Simulation summary

PW91 run on MoW2Si3Ge3 [C2] (remark: doubtful: it includes the strain energy of another functional's geometry) finished: energy of mixing ΔE_mix (reference states: W2MoSi6 and W2MoGe6, both in space group C222) = 33.67 meV atom⁻¹
rev-vdW-DF2 run on ZrPtSi2 [Pmn21], (100) surface, 6.1 Å film finished: work function = 4.57 eV
DFT (r2SCAN) run on ordered GaP0.4As0.6 [Imm2] finished: harmonic average of the effective mass of holes over crystal directions = 0.194 m_0
DFT-LDA run on ordered SnS0.5Se0.5 [Pmn21], S_{Se}[0] defect, 32-atom cell, from the pure elements (remark: doubtful: it includes the strain energy of another functional's geometry) finished: defect formation enthalpy ΔHf = -0.19 eV